Simulation summary

At the r²SCAN+rVV10 shifted to the HSE06 gap level, K2LiTl3Cl6 [C2/m] shows a static index of refraction (electronic only) of 1.87, an optical permittivity ε_opt of 3.50, a refractive index n (λ = 589 nm) of 1.92, a birefringence in the long-wavelength limit of 0.022, a refractive-index anisotropy at 589 nm of 0.023 and a constringence of 24.

At the r²SCAN level, Mg2ZnIn [P4/mmm, No. 123] shows a V/N of 20.1 Å^3/atom.

At the r²SCAN level, Zr3NiIrAuZn3 [P-6] shows an avg. Bader charge (Zr) of 1.64 e, an avg. Bader charge (Ni) of -1.28 e, an avg. Bader charge (Ir) of -1.99 e, an avg. Bader charge (Au) of -1.29 e and an avg. Bader charge (Zn) of -0.12 e.

At the r²SCAN level, TiNb2Pt [P42/mmc, No. 131] shows a V/N of 16.9 Å^3/atom.

According to r²SCAN+rVV10, KPb2LaCl8 [Pmmm] has a 3p orbital population per K atom (occupied states) of 6.0, a normalized first moment of the occupied K 3p projected density of states about the VBM of -11.03 eV, a 6s orbital population per Pb atom (occupied states) of 2.0, a normalized first moment of the occupied Pb 6s projected density of states about the VBM of -5.74 eV, a 6p orbital population per Pb atom (occupied states) of 1.2 and a 5d orbital population per La atom (occupied states) of 1.5.

According to r²SCAN, KTiS2 [R3m, No. 160] has an optical dielectric constant (real part, 633 nm) of 5.7 and a dielectric loss factor ε″ at 633 nm wavelength of 0.55.

At the r²SCAN level, Na4(O2)F6 [P-1, No. 2] shows an energy spacing of the two uppermost valence bands of 0.05 eV.

According to r²SCAN, Li2Nb2OsIrGa2 [P-4m2, No. 115] has a 4s orbital population per Ga atom (occupied states) of 1.1, a gallium 4s band centre (filled states only, Fermi level at zero) of -6.94 eV, a 4p orbital population per Ga atom (occupied states) of 2.6 and a gallium 4p band centre (filled states only, Fermi level at zero) of -2.77 eV.

According to r²SCAN, CaPbSiO5 [C2/c] has a hole effective mass along a direction 13° from [10−1] of 1.2 m0, a hole effective mass along a direction 9° from [101] of 2.4 m0 and a hole effective mass along [010] of 11 m0.

At the r²SCAN shifted to the HSE06 gap level, Li2Rh2US6 [C2/m] shows a static index of refraction (electronic only) of 2.90, an optical permittivity ε_opt of 8.42, a refractive index n (λ = 589 nm) of 3.34, a birefringence in the long-wavelength limit of 0.504, a refractive-index anisotropy at 589 nm of 1.102 and a lowest photon energy with direct absorption coefficient α_dir ≥ 1 μm⁻¹ of 1.85 eV.

According to r²SCAN, TbNiIn2 [Cmcm] has a shear modulus of elasticity of 45.1 GPa, a Young's modulus of elasticity of 116 GPa, a Poisson ratio of 0.28, a theoretical density of 9.01 g/cm^3, a B of 89.1 GPa and a Ranganathan–Ostoja-Starzewski anisotropy index of 0.90.

At the r²SCAN level, Na2AuF8 [C2/m, No. 12] shows an electron effective mass m_e* at 26° to [101] of 1.4 m0 and a conduction-band effective mass along b of 3.5 m0.

According to r²SCAN+rVV10, C16H12F3NO4 [P-1, No. 2] has an energy spacing of the two uppermost valence bands of 0.43 eV.

According to r²SCAN+U, Bi4CoFe3O12 [P1] has an elastic constant C24 of -29.7 GPa, an elastic constant C25 of 15.2 GPa, an elastic constant C26 of 17.4 GPa, an elastic constant C34 of -8.1 GPa, an elastic constant C35 of 14.2 GPa and an elastic constant C36 of 20.8 GPa.

According to r²SCAN shifted to the HSE06 gap, Ag2Mg(CO3)2 [C2/m] has a lowest photon energy with direct absorption coefficient α_dir ≥ 1 μm⁻¹ of 4.00 eV, a calculated E_onset − E_g of 0.97 eV, a lowest photon energy with direct absorption coefficient α_dir ≥ 10 μm⁻¹ of 6.22 eV, a direct absorption coefficient at 589 nm of 0.00 per μm and an ideal solar cell efficiency η (thickness L = 0.5 μm, direct absorption) of 0.3 %.

At the r²SCAN+rVV10 level, Ca11Bi10 [I4/mmm] shows a density of states at the Fermi level of 0.26 per eV per atom.

At the r²SCAN level, Sc3Ni2In3 [P-62m, No. 189] shows a 3d orbital population per Sc atom (occupied states) of 1.9, a scandium 3d band centre (filled states only, Fermi level at zero) of -1.86 eV, a 3d orbital population per Ni atom (occupied states) of 8.9, a nickel 3d band centre (filled states only, Fermi level at zero) of -1.91 eV, a 5s orbital population per In atom (occupied states) of 1.2 and an indium 5s band centre (filled states only, Fermi level at zero) of -5.99 eV.

According to r²SCAN, Sr3Pt4Ga4 [Immm] has an Im ε_inter at ħω = 0.5 eV of 77, an Im ε_inter at ħω = 0.75 eV of 36, an Im ε_inter at ħω = 1 eV of 23, an Im ε_inter at ħω = 1.25 eV of 19, an Im ε_inter at ħω = 1.5 eV of 18 and an Im ε_inter at ħω = 2 eV of 13.

According to HSE06, Ba2Ag2SeSF2 [P4mm, No. 99] has a calculated min. direct gap of 2.38 eV and a calculated E_g (with SOC) of 2.33 eV.

According to r²SCAN, LaAg6F12 [R-3, No. 148] has a VB effective density of states at 300 K of 5e+20 cm^-3, an energy separation to the next valence band of the same spin of 0.00 eV and an E_VBM − E_VBM(opposite spin) of 0.28 eV.

According to r²SCAN, La3CuAu2In3 [P-62m, No. 189] has a 5d orbital population per La atom (occupied states) of 2.2, a lanthanum 5d band centre (filled states only, Fermi level at zero) of -2.42 eV, a 4f orbital population per La atom (occupied states) of 0.2, a lanthanum 4f band centre (filled states only, Fermi level at zero) of -1.87 eV, a 3d orbital population per Cu atom (occupied states) of 9.7 and a copper 3d band centre (filled states only, Fermi level at zero) of -3.15 eV.

According to r²SCAN, Sr2Cu3Ga4Ge [P-4m2] has a Sr-4d N(E_F) per eV per Sr atom of 0.43, a Cu-3d N(E_F) per eV per Cu atom of 0.11, a Ga-4s N(E_F) per eV per Ga atom of 0.050, a Ga-4p N(E_F) per eV per Ga atom of 0.45, a Ge-4s N(E_F) per eV per Ge atom of 0.048 and a Ge-4p N(E_F) per eV per Ge atom of 0.22.

According to r²SCAN+rVV10, SnS [P-1, No. 2] has an effective mass of electrons at an angle of 2° to the normal of the ab plane of 0.091 m0, an electron effective mass at 20° from the b axis of 0.66 m0 and an effective mass of electrons at an angle of 20° to the crystallographic a axis of 0.88 m0.

At the r²SCAN+rVV10 shifted to the HSE06 gap level, Mg(H2SO4)2(HSO4)2 [P21/c, No. 14] shows a static index of refraction (electronic only) of 1.55, an optical permittivity ε_opt of 2.40, a refractive index n (λ = 589 nm) of 1.56, a birefringence in the long-wavelength limit of 0.057, a refractive-index anisotropy at 589 nm of 0.059 and a constringence of 91.

At the r²SCAN+rVV10 level, CdC4O4·2H2O [P21/c] shows an electron effective mass m* of 0.96 m0.

According to r²SCAN, Sc5Ag [Cm] has a V/N of 23.2 Å^3/atom.

According to r²SCAN+U, NiP2O7 [C2, No. 5] has an energy separation to the next valence band of the same spin of 0.04 eV.

At the r²SCAN+rVV10 level, Tl2PmDyS4 [P2/m, No. 10] shows a V/N of 26.4 Å^3/atom.

According to r²SCAN, Ca6Au5P [Immm] has an Im ε_inter at ħω = 3 eV of 8.1 and an Im ε_inter at ħω = 5 eV of 5.6.

At the r²SCAN level, LaAc(AsO4)2 [I-4m2, No. 119] shows an avg. Bader charge (La) of 2.30 e, an avg. Bader charge (Ac) of 2.40 e, an avg. Bader charge (As) of 2.83 e and an avg. Bader charge (O) of -1.30 e.

According to HSE06, Mn9Fe4O24 [Cm, No. 8] has a maximum absolute local magnetic moment on Fe (atomic-sphere integration) of 3.95 μ_B, a maximum absolute local magnetic moment on Mn (atomic-sphere integration) of 2.71 μ_B and a maximum absolute local magnetic moment on O (atomic-sphere integration) of 0.46 μ_B.

At the r²SCAN level, V6SiSb [Pm-3, No. 200] shows an Im ε_inter at ħω = 3 eV of 18 and an Im ε_inter at ħω = 5 eV of 7.4.